First-principles data

YRh2As2 (space group No. 129), (100)-oriented surface, 8.3 Å film / r2SCAN / work function: 4.18 eV
TlSe-type InGaSe2, (100)-oriented surface, 12.2 Å film / LDA / work function: 5.00 eV
Sc3RuPt2, (10-10) thin film, about 12 Å thick ({211} on the underlying cubic axes), with Ir for the outermost Pt / rVV10 / work function: 3.85 eV
Pb6S5 (space group No. 12), (110)-oriented surface, 17.6 Å film / HSE03 / work function: 3.04 eV
PtPd5 (space group C2/m), (100) surface, 6.7 Å film / PBEsol / work function: 5.47 eV
RuB2 (ruthenium diboride) (space group No. 59), (100)-oriented surface, 18.5 Å film / r2SCAN+SOC / work function: 5.03 eV
Ca3La4, (101) film, about 11 Å thick ({771} on the underlying cubic axes), with Li for the outermost Ca / HSE06 (remark: doubtful: this k-mesh is coarse for a metal) / work function: 2.89 eV
Sc2Pd2Ge3 (space group No. 63), (110)-oriented surface, 7.8 Å film / HSEsol / work function: 3.58 eV
VCr2Mn3 (space group No. 123), (101)-oriented surface, 8.0 Å film / r2SCAN+rVV10 / work function: 4.19 eV
CoAg3Cu2 (space group No. 12), (100)-oriented surface, 12.3 Å film / PBEsol / work function: 4.50 eV
AuCu3In (space group No. 74), (001)-oriented surface, 6.4 Å film / PBEsol / work function: 4.25 eV
Rb4PtAs2 (space group R-3m), (11-20) surface, 5.8 Å film / r2SCAN / work function: 1.40 eV
WCr4 (space group No. 87), (110)-oriented surface, 13.7 Å film / r2SCAN / work function: 3.87 eV
BaMgAg2In (space group No. 119), (100)-oriented surface, 9.0 Å film / GAM / work function: 3.14 eV
MgLa3Al (space group No. 63), (001)-oriented surface, 10.9 Å film / HSE12 / work function: 3.17 eV
CuClI (space group No. 12), 2D sheet, 2 layers / TM (remark: doubtful) / work function: 5.65 eV
MgNi5 (space group Cmmm), (100) surface, 10.7 Å film / WC / work function: 4.15 eV
CoAu2CuSn4 (space group No. 156), (11-20)-oriented surface, 4.1 Å film / PBEsol / work function: 4.28 eV
Y4N3 (space group No. 166), (11-20)-oriented surface, 6.9 Å film / PBEsol / work function: 2.90 eV
Zr2TiSe6, neutral vacancy on the Se sublattice (V_Se) in a sheet, 36-atom cell / r2SCAN / work function: 5.09 eV
Sc4Co2Au (space group No. 166), (0001)-oriented surface, 14.2 Å film / r2SCAN / work function: 2.73 eV
HfZrTa2Si2 (space group I4mm), (100) surface, 5.7 Å film / PBEsol / work function: 4.07 eV
La2CoPtO6 (space group P21/c), (010) surface, 8.7 Å film / optB88-vdW / work function: 4.86 eV
MnAl (manganese aluminum) (space group No. 51), (100)-oriented surface, 21.3 Å film / vdW-DF-cx / work function: 4.53 eV